Calculated properties

According to HSE, the oxygen vacancy with 2 added hydrogen atoms near the interface of SiO2 deposited on 4H-SiC(11-20) (0.6 Å deep in a-SiO2, measured from interface 1) (remark: one site in one model; one charge is only metastable; the passivant doesn't stay bonded at the defect; a nearby site is lower; a lower state of another sort isn't counted; this method missed its lab check) has a transition level above valence band of 4H-SiC (+4/+2) of -1.33 eV. According to HISS, a Si vacancy near the interface of Al2O3 on the (0001) face of 4H-SiC (5.9 Å from interface 1 toward the 4H-SiC bulk, Si face (0001) of 4H-SiC in contact with Al2O3, C-coordinated site, CN = 4) (remark: one site in one model; the defect moves or rebonds away from this site; the same calculation in HSE06 missed its lab check) has a transition level above valence band of 4H-SiC (+2/+1) of 1.56 eV, a transition level above valence band of 4H-SiC (+1/0) of 2.41 eV and a transition level above valence band of 4H-SiC (0/-1) of 1.99 eV.